Relaxed structures from a DFT study of Au on Ge's site at the 30° Shockley partial in Ge (Fd-3m)

They can include metastable forms and reference structures, such as a clean host or a free molecule. Learned potentials proposed many of the starting structures, and made any amorphous part.

The defect in the perfect supercell (AuGe575, charge -1), relaxed in r2SCAN:
576
Lattice="20.8635 -19.6703 0 20.8635 19.6703 0 0 0 16.0607" pbc="T T T"
Ge 23.177 -16.398 0
Ge 23.179 -13.939 0.004
Ge 18.544 -13.117 -0.001
Ge 25.496 -13.116 0.007
Ge 18.546 -10.657 0.002
Ge 25.496 -10.659 0.012
Ge 20.863 -9.837 0.005
Ge 27.81 -9.834 0.016
Ge 13.911 -7.376 0
Ge 20.86 -7.378 0.006
Ge 27.746 -7.378 0.047
Ge 16.228 -6.557 0.002
Ge 23.176 -6.558 0.011
Ge 9.274 -4.096 -0.001
Ge 16.228 -4.098 0.004
Ge 23.18 -4.099 0.005
Ge 30.125 -4.1 0.007
Ge 11.592 -3.276 0.001
Ge 18.546 -3.28 0.004
Ge 25.497 -3.279 0.003
Ge 11.592 -0.817 0.004
Ge 18.547 -0.822 0.005
Ge 25.5 -0.82 0.001
Ge 6.953 0.001 0.001
Ge 13.91 0.003 0.005
Ge 20.865 -0.001 0.003
Ge 6.955 2.459 0.004
Ge 13.911 2.461 0.008
Ge 20.865 2.457 0.003
Ge 9.272 3.278 0.007
Ge 16.232 3.275 0.006
Ge 23.183 3.279 0
Ge 9.274 5.735 0.011
Ge 16.232 5.731 0.01
Ge 23.183 5.737 -0.001
Ge 11.589 6.556 0.015
Ge 18.549 6.555 0.004
Ge 11.599 9.01 0.016
Ge 18.548 9.013 0.001
Ge 20.866 9.835 -0.002
Ge 30.035 -6.556 0.07
Ge 13.948 9.739 0.07
Ge 33.604 -4.139 1.941
Ge 19.7 -16.398 2.003
Ge 19.703 -13.939 2.007
Ge 26.66 -13.933 2.015
Ge 15.068 -13.117 2.003
Ge 22.02 -13.117 2.011
Ge 15.069 -10.657 2.006
Ge 22.021 -10.659 2.014
Ge 28.979 -10.652 2.021
Ge 10.434 -9.834 2.003
Ge 17.386 -9.837 2.009
Ge 24.337 -9.836 2.019
Ge 10.436 -7.375 2.004
Ge 17.385 -7.378 2.011
Ge 24.31 -7.378 2.034
Ge 31.287 -7.373 2.025
Ge 12.753 -6.555 2.006
Ge 19.703 -6.559 2.015
Ge 26.615 -6.555 2.047
Ge 33.627 -6.607 1.951
Ge 5.796 -4.096 2.003
Ge 12.751 -4.097 2.009
Ge 19.704 -4.1 2.013
Ge 26.652 -4.097 2.015
Ge 8.114 -3.276 2.006
Ge 15.068 -3.277 2.011
Ge 22.021 -3.28 2.013
Ge 28.971 -3.273 2.008
Ge 35.917 -3.301 1.975
Ge 1.154 -0.825 2
Ge 8.114 -0.818 2.009
Ge 15.069 -0.819 2.013
Ge 22.023 -0.821 2.011
Ge 28.973 -0.817 2.007
Ge 35.923 -0.839 1.985
Ge 3.473 -0.002 2.004
Ge 10.432 0.001 2.012
Ge 17.388 -0.002 2.012
Ge 24.341 0 2.008
Ge 31.294 -0.006 1.987
Ge 38.24 -0.013 1.993
Ge 38.246 2.448 1.999
Ge 3.476 2.456 2.007
Ge 10.433 2.459 2.015
Ge 17.389 2.455 2.015
Ge 24.341 2.458 2.007
Ge 31.294 2.455 1.995
Ge 5.794 3.278 2.011
Ge 12.751 3.277 2.018
Ge 19.706 3.277 2.011
Ge 26.659 3.279 2.004
Ge 33.613 3.272 1.995
Ge 12.753 5.734 2.022
Ge 19.707 5.735 2.011
Ge 26.66 5.738 2.003
Ge 33.614 5.732 2
Ge 15.086 6.511 2.042
Ge 8.114 6.559 2.017
Ge 22.025 6.557 2.007
Ge 28.978 6.559 2.001
Ge 22.026 9.015 2.005
Ge 28.979 9.017 2.002
Ge 10.435 9.837 2.021
Ge 17.393 9.825 2.015
Ge 24.343 9.837 2.004
Ge 17.381 12.285 1.983
Ge 24.346 12.295 2.002
Ge 19.702 13.105 1.998
Ge 26.663 13.117 2.002
Ge 19.688 15.563 1.986
Ge 22.01 16.387 1.995
Ge 15.097 8.95 2.062
Ge 20.862 -17.216 4.011
Ge 23.18 -16.393 4.015
Ge 16.226 -13.939 4.011
Ge 23.183 -13.935 4.018
Ge 18.544 -13.117 4.015
Ge 25.501 -13.113 4.022
Ge 11.593 -10.655 4.01
Ge 18.544 -10.659 4.018
Ge 25.502 -10.654 4.026
Ge 13.91 -9.835 4.013
Ge 20.861 -9.838 4.022
Ge 27.82 -9.834 4.029
Ge 13.909 -7.376 4.015
Ge 20.851 -7.379 4.03
Ge 27.817 -7.375 4.032
Ge 9.279 -6.554 4.01
Ge 16.226 -6.556 4.018
Ge 23.163 -6.557 4.038
Ge 30.14 -6.561 4.039
Ge 9.275 -4.096 4.013
Ge 16.226 -4.098 4.019
Ge 23.178 -4.099 4.023
Ge 30.134 -4.102 4.011
Ge 37.081 -4.109 3.989
Ge 4.633 -3.277 4.009
Ge 11.592 -3.276 4.017
Ge 18.544 -3.28 4.019
Ge 25.497 -3.277 4.021
Ge 32.459 -3.302 3.965
Ge 4.635 -0.819 4.012
Ge 11.592 -0.818 4.019
Ge 18.546 -0.822 4.021
Ge 25.498 -0.819 4.018
Ge 32.453 -0.837 3.989
Ge 39.403 -0.828 4.002
Ge 6.954 0.002 4.016
Ge 13.91 0 4.022
Ge 20.863 -0.001 4.018
Ge 27.816 0.003 4.014
Ge 34.77 -0.012 3.995
Ge 34.77 2.449 4.003
Ge 6.956 2.461 4.019
Ge 13.911 2.458 4.026
Ge 20.865 2.456 4.018
Ge 27.817 2.46 4.012
Ge 9.274 3.282 4.022
Ge 16.237 3.258 4.034
Ge 23.182 3.279 4.014
Ge 30.136 3.279 4.003
Ge 37.088 3.271 4.006
Ge 9.276 5.74 4.025
Ge 16.241 5.708 4.044
Ge 23.184 5.737 4.013
Ge 30.137 5.738 4.007
Ge 11.595 6.56 4.029
Ge 18.551 6.551 4.022
Ge 25.501 6.559 4.01
Ge 32.455 6.556 4.008
Ge 11.593 9.018 4.031
Ge 18.554 9.011 4.019
Ge 25.504 9.017 4.01
Ge 13.917 9.828 4.032
Ge 20.87 9.833 4.016
Ge 27.82 9.841 4.008
Ge 13.899 12.287 4
Ge 20.868 12.292 4.006
Ge 27.826 12.298 4.007
Ge 16.222 13.101 3.993
Ge 23.186 13.114 4.008
Ge 23.177 15.572 4.004
Ge 18.536 16.383 3.998
Ge 20.858 19.665 4.008
Ge 19.703 -16.394 6.019
Ge 19.706 -13.936 6.022
Ge 26.664 -13.929 6.03
Ge 15.068 -13.116 6.018
Ge 22.024 -13.114 6.026
Ge 15.068 -10.657 6.021
Ge 22.026 -10.655 6.029
Ge 28.984 -10.648 6.038
Ge 10.434 -9.833 6.018
Ge 17.385 -9.837 6.025
Ge 24.344 -9.834 6.034
Ge 10.434 -7.375 6.02
Ge 17.38 -7.378 6.029
Ge 24.345 -7.376 6.036
Ge 12.751 -6.555 6.023
Ge 19.695 -6.558 6.033
Ge 26.667 -6.557 6.043
Ge 33.623 -6.562 6.024
Ge 5.797 -4.095 6.017
Ge 12.75 -4.097 6.025
Ge 19.702 -4.1 6.028
Ge 26.66 -4.098 6.026
Ge 33.609 -4.103 5.99
Ge 8.115 -3.275 6.02
Ge 15.068 -3.277 6.028
Ge 22.018 -3.278 6.027
Ge 28.98 -3.281 6.022
Ge 35.93 -3.287 6.002
Ge 1.158 -0.82 6.016
Ge 8.116 -0.816 6.023
Ge 15.068 -0.819 6.03
Ge 22.021 -0.82 6.026
Ge 28.977 -0.822 6.018
Ge 35.928 -0.827 6.006
Ge 3.476 0.001 6.02
Ge 10.433 0.005 6.027
Ge 17.39 -0.009 6.033
Ge 24.338 0.002 6.023
Ge 31.298 -0.007 6.001
Ge 38.246 -0.006 6.011
Ge 17.393 2.445 6.038
Ge 3.479 2.46 6.023
Ge 10.434 2.464 6.03
Ge 24.34 2.46 6.021
Ge 31.294 2.454 6.008
Ge 38.249 2.454 6.015
Ge 5.797 3.282 6.027
Ge 12.753 3.284 6.033
Ge 19.708 3.274 6.027
Ge 26.657 3.282 6.018
Ge 33.613 3.275 6.011
Ge 12.753 5.742 6.038
Ge 19.711 5.732 6.026
Ge 26.66 5.74 6.018
Ge 33.613 5.734 6.015
Ge 8.119 6.563 6.034
Ge 15.074 6.557 6.037
Ge 22.028 6.555 6.022
Ge 28.975 6.566 6.011
Ge 15.071 9.018 6.043
Ge 22.031 9.014 6.021
Ge 28.978 9.022 6.014
Ge 10.441 9.841 6.043
Ge 17.391 9.834 6.024
Ge 24.348 9.837 6.018
Ge 17.386 12.293 6.005
Ge 24.358 12.295 6.009
Ge 19.708 13.111 6.011
Ge 26.671 13.117 6.013
Ge 19.703 15.57 6.008
Ge 22.021 16.391 6.013
Ge 31.3 -7.37 6.053
Ge 20.865 -17.211 8.027
Ge 23.184 -16.39 8.03
Ge 16.228 -13.935 8.026
Ge 23.187 -13.931 8.034
Ge 18.546 -13.114 8.029
Ge 25.505 -13.108 8.038
Ge 11.592 -10.654 8.026
Ge 18.547 -10.656 8.032
Ge 25.509 -10.649 8.041
Ge 13.909 -9.835 8.028
Ge 20.865 -9.836 8.036
Ge 27.828 -9.828 8.049
Ge 13.907 -7.377 8.032
Ge 20.863 -7.378 8.036
Ge 9.276 -6.554 8.028
Ge 16.223 -6.557 8.035
Ge 23.181 -6.557 8.039
Ge 9.274 -4.095 8.029
Ge 16.227 -4.099 8.035
Ge 23.179 -4.099 8.033
Ge 30.139 -4.095 8.033
Ge 37.09 -4.099 8.015
Ge 4.639 -3.274 8.025
Ge 11.591 -3.275 8.032
Ge 18.546 -3.283 8.037
Ge 25.496 -3.277 8.03
Ge 32.459 -3.279 8.002
Ge 4.64 -0.815 8.027
Ge 11.592 -0.815 8.035
Ge 18.548 -0.827 8.039
Ge 25.497 -0.819 8.028
Ge 32.452 -0.818 8.011
Ge 39.409 -0.822 8.02
Ge 0 0 8.024
Ge 6.957 0.006 8.031
Ge 13.909 0.006 8.038
Ge 20.864 -0.001 8.035
Ge 27.815 0.003 8.023
Ge 34.772 -0.002 8.015
Ge 6.959 2.465 8.035
Ge 13.91 2.466 8.043
Ge 20.866 2.457 8.034
Ge 27.817 2.462 8.023
Ge 34.772 2.456 8.019
Ge 9.277 3.288 8.038
Ge 16.231 3.279 8.039
Ge 23.184 3.279 8.031
Ge 30.13 3.295 8.006
Ge 37.09 3.277 8.023
Ge 9.28 5.747 8.043
Ge 16.231 5.739 8.043
Ge 23.186 5.737 8.03
Ge 30.133 5.749 8.015
Ge 11.598 6.571 8.048
Ge 18.551 6.555 8.031
Ge 25.503 6.559 8.027
Ge 32.454 6.558 8.022
Ge 18.554 9.012 8.029
Ge 25.505 9.017 8.027
Ge 20.872 9.836 8.025
Ge 27.821 9.839 8.025
Ge 13.913 12.307 8.047
Ge 20.896 12.294 8.004
Ge 27.823 12.297 8.026
Ge 16.238 13.112 8.017
Ge 23.205 13.116 8.012
Ge 23.186 15.575 8.02
Ge 18.546 16.39 8.017
Ge 27.833 -7.369 8.055
Ge 30.16 -6.553 8.078
Ge 11.599 9.03 8.057
Ge 13.92 9.847 8.055
Ge 19.705 -16.391 10.034
Ge 19.707 -13.933 10.037
Ge 26.668 -13.924 10.046
Ge 15.069 -13.113 10.033
Ge 22.026 -13.112 10.041
Ge 15.07 -10.655 10.036
Ge 22.028 -10.654 10.044
Ge 10.433 -9.834 10.034
Ge 17.387 -9.835 10.039
Ge 24.347 -9.832 10.049
Ge 10.433 -7.375 10.036
Ge 17.386 -7.377 10.041
Ge 24.342 -7.374 10.048
Ge 12.75 -6.556 10.039
Ge 19.703 -6.559 10.043
Ge 5.797 -4.094 10.034
Ge 12.75 -4.097 10.04
Ge 19.706 -4.102 10.043
Ge 26.654 -4.095 10.036
Ge 33.608 -4.089 10.016
Ge 8.115 -3.274 10.037
Ge 15.068 -3.277 10.042
Ge 22.023 -3.28 10.042
Ge 28.969 -3.274 10.034
Ge 35.932 -3.28 10.025
Ge 1.164 -0.816 10.031
Ge 8.116 -0.814 10.039
Ge 15.069 -0.818 10.044
Ge 22.024 -0.821 10.041
Ge 28.973 -0.814 10.029
Ge 35.931 -0.822 10.024
Ge 3.48 0.005 10.035
Ge 10.434 0.008 10.043
Ge 17.388 -0.002 10.043
Ge 24.341 0 10.038
Ge 31.278 0.041 9.996
Ge 38.249 -0.001 10.028
Ge 3.482 2.464 10.038
Ge 10.436 2.469 10.047
Ge 17.39 2.456 10.044
Ge 24.342 2.458 10.037
Ge 31.285 2.487 10.01
Ge 38.251 2.458 10.03
Ge 5.8 3.287 10.042
Ge 19.707 3.278 10.041
Ge 26.66 3.28 10.033
Ge 33.612 3.281 10.025
Ge 19.708 5.737 10.041
Ge 26.661 5.738 10.034
Ge 33.615 5.739 10.03
Ge 22.026 6.558 10.037
Ge 28.978 6.559 10.03
Ge 22.028 9.016 10.035
Ge 28.979 9.018 10.033
Ge 17.399 9.836 10.034
Ge 24.345 9.838 10.033
Ge 17.457 12.292 9.988
Ge 24.347 12.296 10.031
Ge 19.755 13.116 10.006
Ge 26.664 13.117 10.033
Ge 19.712 15.574 10.024
Ge 22.027 16.396 10.028
Ge 28.993 -10.639 10.06
Ge 31.313 -9.812 10.071
Ge 31.329 -7.353 10.103
Ge 26.661 -6.553 10.055
Ge 33.663 -6.549 10.095
Ge 12.752 3.294 10.051
Ge 12.754 5.758 10.06
Ge 8.123 6.572 10.052
Ge 15.076 6.569 10.052
Ge 15.074 9.032 10.069
Ge 20.867 -17.209 12.042
Ge 23.185 -16.387 12.046
Ge 16.229 -13.933 12.041
Ge 23.187 -13.929 12.049
Ge 18.547 -13.113 12.044
Ge 11.592 -10.655 12.041
Ge 18.548 -10.655 12.047
Ge 13.91 -9.835 12.044
Ge 13.91 -7.377 12.046
Ge 9.275 -6.554 12.043
Ge 16.227 -6.557 12.048
Ge 9.274 -4.096 12.045
Ge 16.227 -4.098 12.049
Ge 23.182 -4.098 12.05
Ge 30.131 -4.089 12.035
Ge 37.102 -4.1 12.029
Ge 4.637 -3.275 12.041
Ge 11.591 -3.275 12.047
Ge 18.546 -3.28 12.05
Ge 25.499 -3.279 12.048
Ge 32.417 -3.185 11.969
Ge 4.639 -0.815 12.043
Ge 11.592 -0.816 12.049
Ge 25.5 -0.82 12.045
Ge 32.431 -0.752 11.997
Ge 39.414 -0.817 12.035
Ge 0.003 0.004 12.039
Ge 6.958 0.008 12.047
Ge 20.865 -0.001 12.048
Ge 27.817 0.002 12.041
Ge 34.769 0.005 12.029
Ge 20.866 2.458 12.048
Ge 27.817 2.46 12.04
Ge 34.774 2.462 12.033
Ge 23.183 3.279 12.045
Ge 30.135 3.283 12.034
Ge 37.091 3.28 12.037
Ge 23.184 5.737 12.045
Ge 30.136 5.74 12.039
Ge 18.549 6.558 12.047
Ge 25.502 6.558 12.042
Ge 32.455 6.557 12.039
Ge 18.551 9.017 12.047
Ge 25.502 9.017 12.042
Ge 20.869 9.836 12.042
Ge 27.82 9.838 12.041
Ge 20.874 12.295 12.037
Ge 27.821 12.296 12.041
Ge 16.333 13.114 11.982
Ge 23.189 13.115 12.04
Ge 23.183 15.574 12.038
Ge 18.55 16.397 12.031
Ge 25.506 -13.106 12.054
Ge 25.511 -10.647 12.058
Ge 20.865 -9.836 12.051
Ge 27.831 -9.821 12.068
Ge 20.862 -7.378 12.051
Ge 27.831 -7.361 12.064
Ge 23.178 -6.557 12.053
Ge 30.162 -6.549 12.123
Ge 18.547 -0.822 12.05
Ge 13.91 0.004 12.051
Ge 6.961 2.468 12.05
Ge 13.911 2.463 12.054
Ge 9.28 3.296 12.054
Ge 16.232 3.276 12.051
Ge 16.233 5.733 12.053
Ge 9.287 5.759 12.061
Ge 11.603 6.602 12.07
Ge 11.614 9.075 12.091
Ge 13.936 9.909 12.078
Ge 14.038 12.383 12.102
Ge 33.528 -4.112 13.895
Ge 19.703 -16.395 14.049
Ge 15.068 -13.115 14.049
Ge 10.433 -9.834 14.049
Ge 5.797 -4.096 14.049
Ge 35.868 -3.314 14.01
Ge 1.158 -0.821 14.047
Ge 28.975 -0.82 14.048
Ge 35.923 -0.844 14.03
Ge 31.291 0.007 14.038
Ge 38.24 -0.008 14.039
Ge 31.291 2.463 14.044
Ge 38.248 2.453 14.044
Ge 26.659 3.28 14.049
Ge 33.612 3.276 14.042
Ge 26.66 5.738 14.049
Ge 33.614 5.735 14.046
Ge 28.977 6.56 14.047
Ge 28.979 9.018 14.049
Ge 24.343 9.837 14.049
Ge 17.398 12.296 14.043
Ge 24.347 12.295 14.048
Ge 19.713 13.108 14.048
Ge 26.663 13.116 14.049
Ge 19.701 15.568 14.04
Ge 22.019 16.39 14.046
Ge 19.705 -13.935 14.052
Ge 26.664 -13.928 14.061
Ge 22.023 -13.114 14.056
Ge 15.069 -10.656 14.051
Ge 22.025 -10.655 14.059
Ge 28.997 -10.637 14.076
Ge 17.387 -9.836 14.054
Ge 24.342 -9.834 14.063
Ge 31.306 -9.76 14.097
Ge 10.434 -7.375 14.051
Ge 17.386 -7.377 14.056
Ge 24.335 -7.374 14.061
Ge 12.751 -6.556 14.053
Ge 19.703 -6.558 14.058
Ge 26.65 -6.556 14.067
Au 33.617 -6.557 14.058
Ge 12.751 -4.097 14.055
Ge 19.705 -4.1 14.057
Ge 26.658 -4.097 14.057
Ge 8.114 -3.275 14.052
Ge 15.069 -3.277 14.056
Ge 22.022 -3.28 14.057
Ge 28.977 -3.279 14.052
Ge 8.115 -0.816 14.054
Ge 15.069 -0.818 14.058
Ge 22.024 -0.821 14.056
Ge 3.476 0.001 14.051
Ge 10.433 0.005 14.057
Ge 17.389 -0.002 14.058
Ge 24.342 0 14.053
Ge 3.479 2.46 14.053
Ge 10.435 2.464 14.06
Ge 17.39 2.456 14.059
Ge 24.342 2.458 14.052
Ge 5.797 3.282 14.057
Ge 12.752 3.286 14.062
Ge 19.707 3.278 14.056
Ge 12.755 5.745 14.067
Ge 19.707 5.736 14.055
Ge 8.118 6.57 14.068
Ge 15.077 6.554 14.059
Ge 22.025 6.558 14.052
Ge 15.072 9.009 14.069
Ge 22.026 9.016 14.051
Ge 17.39 9.835 14.054
Ge 31.28 -7.287 14.2
Ge 37.044 -4.14 16.017
Ge 32.457 -3.314 15.979
Ge 32.446 -0.842 16.037
Ge 39.395 -0.84 16.045
Ge 34.764 -0.017 16.037
Ge 34.769 2.446 16.047
Ge 13.879 12.145 16.007
Ge 16.174 13.063 16.037
Ge 18.508 16.366 16.037
Ge 20.858 -17.221 16.056
Ge 16.226 -13.939 16.056
Ge 11.593 -10.655 16.056
Ge 13.91 -9.835 16.059
Ge 9.275 -6.555 16.058
Ge 4.635 -3.277 16.056
Ge 4.636 -0.819 16.058
Ge 27.818 0.001 16.057
Ge 27.817 2.459 16.056
Ge 30.134 3.282 16.052
Ge 37.087 3.271 16.052
Ge 30.136 5.739 16.055
Ge 25.501 6.558 16.057
Ge 32.455 6.556 16.054
Ge 25.502 9.017 16.057
Ge 27.82 9.838 16.056
Ge 20.872 12.293 16.055
Ge 27.822 12.296 16.056
Ge 23.188 13.113 16.056
Ge 23.18 15.572 16.053
Ge 20.851 19.659 16.053
